DFT results

## Tl2NbSCl5 (space group I4mm)
r2SCAN+rVV10 results
electron density of states mass: 2.1 m_e
effective density of conduction states at 300 K: 7.5e+19 per cm³
distance to the next conduction band: 0.34 eV
hole mass: 0.94 m_e
hole density of states mass: 1.5 m_e
effective density of valence states at 300 K: 4.5e+19 per cm³

## hafnium palladium antimonide (Hf3Pd4Sb4) (space group I-42m)
r2SCAN results
electron density of states mass: 0.41 m_e
effective density of conduction states at 300 K: 6.5e+18 per cm³
distance to the next conduction band: 0.10 eV
hole mass: 0.51 m_e
hole density of states mass: 1.1 m_e
effective density of valence states at 300 K: 3e+19 per cm³

## lanthanum titanium niobium oxide (LaTiNbO6) (space group P-31c)
r2SCAN results
electron density of states mass: 13 m_e
effective density of conduction states at 300 K: 1.2e+21 per cm³
distance to the next conduction band: 0.00 eV
hole mass: 1.8 m_e
hole density of states mass: 3.1 m_e
effective density of valence states at 300 K: 1.4e+20 per cm³

## Ba2Ca2P2O (space group I4/mmm)
r2SCAN+rVV10 results
electron density of states mass: 0.35 m_e
effective density of conduction states at 300 K: 5.2e+18 per cm³
distance to the next conduction band: 1.25 eV
hole mass: 0.38 m_e
hole density of states mass: 0.85 m_e
effective density of valence states at 300 K: 2e+19 per cm³

## Cs2VI2Br4 (space group I4/mmm)
r2SCAN+U+rVV10 results
electron density of states mass: 1.2 m_e
effective density of conduction states at 300 K: 3.2e+19 per cm³
distance to the next conduction band of its spin: 0.26 eV
distance to the conduction bottom of the other spin: 1.01 eV
hole mass: 1.2 m_e
hole density of states mass: 2.1 m_e

## LaAcO2(O2) (space group Cm)
r2SCAN results
electron density of states mass: 2.1 m_e
effective density of conduction states at 300 K: 7.5e+19 per cm³
distance to the next conduction band: 0.77 eV
hole mass: 3.2 m_e
hole density of states mass: 5.7 m_e
effective density of valence states at 300 K: 3.5e+20 per cm³

## C13H20ClGaN2O2 (space group P-1)
r2SCAN+rVV10 results
electron density of states mass: 6.7 m_e
effective density of conduction states at 300 K: 4.4e+20 per cm³
distance to the next conduction band: 0.02 eV
hole mass: 22 m_e
hole density of states mass: 11 m_e
effective density of valence states at 300 K: 9.2e+20 per cm³

## Li5FeBr8 (space group Cmmm)
r2SCAN+U results
electron density of states mass: 17 m_e
effective density of conduction states at 300 K: 1.8e+21 per cm³
distance to the next conduction band of its spin: 0.02 eV
hole mass: 3.1 m_e
hole density of states mass: 3.8 m_e
effective density of valence states at 300 K: 1.9e+20 per cm³